Crystal  Method  Remark  Segregation energy from its most stable site in bulk Mo (negative if bound) [eV]
O diffusion along the Σ17 (530)[001] symmetric tilt grain boundary in bcc Mo  RPBE  the same calculation in r2SCAN missed its lab check  -2.09